Simulation summary

Al1 Ga1 O3 [Cm, no. 8] (+4.5% uniaxial deformation along [100]) was studied in SevenNet-l3i5 (machine-learned potential), where its volume equals 10.5 Å³ per atom. A two-dimensional structure of Mo1 Te4 W1 (+0.8% in-plane biaxial strain) was studied in HSE, where its computed smallest direct gap equals 1.461 eV. Within rev-vdW-DF2, C4 Ge2 Si3 Sn3 [P3m1, no. 156] (-4.5% uniaxial deformation along [1-100]) is found to have a mean transverse strain of 0.882 %. In3GaPSb3 [Pmm2] (on the lattice of In3GaAsSb3) was studied in PET-OMAD-S (machine-learned potential), where its bulk modulus equals 42 GPa. O8 Si1 Zr3 [Amm2, no. 38] (at the lattice parameters of Zr3TiO8) was studied in SCAN (remark: doubtful), where its electron effective mass equals 1.29 electron masses. Within MS2, Hf1 N2 Zr1 [C2/m, no. 12] (remark: doubtful: it includes the strain energy of another functional's geometry) is found to have a formation energy of -1.87 eV per atom. Within GGA-PBEsol, As1 Bi1 Fe2 O6 [R3, no. 146] (↑↓↑↓ spin stacking of (10-11) planes) is found to have a largest spin moment on one atom of 3.650 μB. Within rev-vdW-DF2, Ge1 Te1 [Pnma, no. 62] is found to have a computed band gap of 0.64 eV. In experiments on Ge1 Te1 (amorphous), the optical gap is 0.5 eV (300 K, photon energy where absorption coefficient is 100 cm-1, optical absorption).